According to DFT-r2SCAN, a (0001) slab of Co4Nd2CaSr (P3m1) has a surface formation energy of 0.4 J m⁻².
At the DFT-PBEsol level, cubic ZrNb$_3$Mn$_4$Sb$_4$ (110) (P$\bar{4}$3m) shows a surface formation energy of 1.7 J m⁻².
According to DFT-r2SCAN, orthorhombic LaCoB$_4$ (001) (Pbam) has a surface formation energy of 1.6 J m⁻².
According to DFT-r2SCAN, the (10-10) surface of BaBe3O4 (P-62c) has a surface formation energy of 1.2 J m⁻².
At the DFT-r2SCAN level, hexagonal TiCrAs (10$\bar{1}$1) (P$\bar{6}$2m) shows a surface formation energy of 1.6 J m⁻².
According to r2SCAN+U, monoclinic La$_4$Cr$_4$O$_{11}$ (100) (Pm) has a surface formation energy of 1.5 J m⁻².
According to r2SCAN+rVV10, the (010) facet of kravtsovite (PdAg$_2$S) has a surface formation energy of 1.0 J m⁻².
According to DFT-r2SCAN, orthorhombic ordered Rb$_{0.25}$K$_{0.5}$Li$_{0.25}$Ge$_{0.75}$Si$_{0.25}$ (101) (Pmn2$_1$) (remark: may be polar) has a surface formation energy of 0.3 J m⁻².
According to DFT-r2SCAN, trigonal MnCoGa (0001) (P$\bar{3}$m1) has a surface formation energy of 1.5 J m⁻².
According to r2SCAN+rVV10, the (100) surface of MoCr2Mn2 (I4/mmm) has a surface formation energy of 2.4 J m⁻².
According to DFT-r2SCAN, cubic RuCuZn$_2$ (331) (Fm$\bar{3}$m) has a surface formation energy of 1.8 J m⁻².
According to DFT-PBEsol, rhombohedral Nb$_2$Mn$_3$Be (10$\bar{1}$7) (R$\bar{3}$m) (spin-unpolarized) has a surface formation energy of 3.2 J m⁻².